Q: What does GGA-PBEsol give for Nb₂Mo₃ in R-3m, no. 166?
A: The formation enthalpy is -0.11 eV per atom.

Q: What does PBEsol+D3 give for Cd₂HgS₃ in I-4m2, no. 119?
A: The formation enthalpy is -0.66 eV per atom.

Q: What does GGA-PBE give for ordered K₀.₅Na₁.₅O in Pn-3m, no. 224?
A: The formation enthalpy is -1.08 eV per atom.

Q: What does SevenNet-0 (machine-learned potential) give for AlZrC2 in R-3m?
A: The formation enthalpy is -0.16 eV per atom.

Task: estimate the GGA-PBEsol result for ordered MoAs₀.₅P₀.₅ in P-6m2, no. 187.
Answer: formation enthalpy -0.53 eV per atom

Task: estimate the PBE+D3(BJ) result for WSeTe in R3m.
Answer: formation enthalpy -0.28 eV per atom

Task: estimate the GGA-PBE result for TiIn₂ in P4/mmm, no. 123 (remark: doubtful: it includes the strain energy of another functional's geometry).
Answer: formation enthalpy -0.05 eV per atom

Q: What does GGA-PBEsol give for TiTaMo2 in Fm-3m?
A: The formation enthalpy is -0.12 eV per atom.